formula; space group; case; method; result
Ge2SnSe2Te; Imm2; +1.5% shear strain between [001] and [100]; PET-OMAD-S (machine-learned potential); "strain-induced change in total energy 0.895 meV per atom; shearing stress (τ) 0.740 GPa"
hexagonal SrCuSb; P6₃/mmc, no. 194; +1% uniaxial deformation along [0001]; r2SCAN; "strain-induced change in total energy 0.500 meV per atom; applied uniaxial stress (σ > 0 for tension) 0.634 GPa"
SnSiO4; C2; -3% uniaxial strain along [001], other dimensions held; PBE; "strain-induced change in total energy 2.356 meV per atom; applied uniaxial stress (σ > 0 for tension) -1.139 GPa"
rhombohedral MgSiN₂; R3m, no. 160; (0001)-plane biaxial strain: +3%; PET-OMat-S+D3(BJ) (machine-learned potential); "strain-induced change in total energy 22.30 meV per atom; average in-plane stress (tensile positive) 10.38 GPa"